Computed values

r²SCAN predicts that P3S4Y8 (C2/m) has a bulk modulus of 88 GPa.